Calculated properties

## LiScRhSb (F-43m, cubic), Ni at the Rh position (Ni_{Rh}), 1 out of 8
r²SCAN+rVV10 results
substitutional energy: 1.87 eV

## Ga2AlAs2Sb (P3m1), Si substituting for As (site 1 of 4), 1 in 12
N12 results
substitutional energy: 1.24 eV

## AgCuHgSiSe4 (I-4), Zn substituting for Hg, 1 in 4
BEEF-vdW results
remark: doubtful: it includes the strain energy of another functional's geometry
substitutional energy: -0.89 eV

## HfZrTaSi₆ (P2, monoclinic), Nb at the Ta position (Nb_{Ta}), 1 out of 4
MACE-MPA-0 (machine-learned potential) results
substitutional energy: -0.22 eV

## MgZn₄Te₅ (I-4m2, tetragonal), Cd at the Zn position (Cd_{Zn}) (site 1 of 2), 1 out of 12
PBEsol results
substitutional energy: 0.05 eV

## TaW3Se6Te2 (P3m1), Sb substituting for Te (next to 3 Ta), 1 in 6
LDA results
remark: doubtful: it includes the strain energy of another functional's geometry
substitutional energy: 0.47 eV

## IrGe4 (P3121), Lu substituting for Ir, 1 in 6
r²SCAN+SOC results
remark: doubtful: it includes the strain energy of another functional's geometry
substitutional energy: 2.02 eV

## K₂ScTlI₆ (R3, rhombohedral), Te at the I position (Te_{I}) (site 2 of 2), 1 out of 24
PET-OMat-S (machine-learned potential) results
substitutional energy: 1.87 eV

## Ga₅Al₃As₈ (P-4m2, tetragonal), Bi at the As position (Bi_{As}) (next to 1 Al and 3 Ga), 1 out of 32
r²SCAN+rVV10 results
remark: doubtful: it includes the strain energy of another functional's geometry
substitutional energy: 1.42 eV

## B₆PAs₃Sb₂ (P3m1, trigonal), Bi at the As position (Bi_{As}) (site 1 of 3), 1 out of 12
LDA results
remark: doubtful: it includes the strain energy of another functional's geometry
substitutional energy: 2.10 eV

## D022 niobium trialuminide, Cd at the Al position (Cd_{Al}) (site 2 of 2), 1 out of 27
r2SCAN results
substitutional energy: 1.28 eV

## Hf₂Ti₃Nb₃C₄ (P3m1, trigonal), N at the C position (N_{C}) (site 3 of 4), 1 out of 16
HSE06 results
substitutional energy: -1.30 eV

## B11 TiAg, Ta at the Ti position (Ta_{Ti}), 1 out of 16
r²SCAN+SOC results
remark: doubtful: it includes the strain energy of another functional's geometry
substitutional energy: 0.53 eV

## Hf₂TiPd₄As₄ (P1, triclinic), Sc at the Hf position (Sc_{Hf}) (15-fold site), 1 out of 6
MS0 results
remark: doubtful: it includes the strain energy of another functional's geometry
substitutional energy: -0.58 eV

## Ag₂O₃ (silver sesquioxide) (Fdd2, orthorhombic), Bi at the Ag position (Bi_{Ag}), 1 out of 12
PET-OMat-S (machine-learned potential) results
substitutional energy: -2.87 eV

## CaPd3Si2 (Imm2), Al substituting for Si (site 2 of 2), 1 in 12
BEEF-vdW results
remark: doubtful: it includes the strain energy of another functional's geometry
substitutional energy: -0.61 eV

## MgZn₃W₄O₁₆ (P2, monoclinic), Se at the O position (Se_{O}) (site 8 of 8), 1 out of 32
r2SCAN results
substitutional energy: 4.80 eV

## Sr₃CaAl₈ (Cm, monoclinic), Eu at the Sr position (Eu_{Sr}) (next to 12 Al, 1 Ca and 3 Sr), 1 out of 9
PBEsol results
substitutional energy: -0.47 eV

## TiNb₃C₂P₂ (P3m1, trigonal), S at the P position (S_{P}) (next to 3 Nb and 3 Ti), 1 out of 8
r2SCAN results
substitutional energy: -0.58 eV

## Nb2TiMoC4 (I-4m2), Fe substituting for Mo, 1 in 4
r2SCAN results
substitutional energy: 1.69 eV

## TiRuSi (Pnma, orthorhombic), Ge at the Si position (Ge_{Si}), 1 out of 8
optB88-vdW results
remark: doubtful: it includes the strain energy of another functional's geometry
substitutional energy: 0.70 eV

## Cr3Si-type Mo₃Pt, Co at the Pt position (Co_{Pt}), 1 out of 8
PBEsol results
substitutional energy: 0.79 eV

## Al₅PAsSb₃ (R3m, rhombohedral), Ge at the Al position (Ge_{Al}) (next to 3 P and 1 Sb), 1 out of 20
SevenNet-l3i5 (machine-learned potential) results
substitutional energy: 1.24 eV

## In₅AlP₄Sb₂ (P1, triclinic), Ge at the P position (Ge_{P}) (site 2 of 4), 1 out of 8
r2SCAN results
substitutional energy: 1.37 eV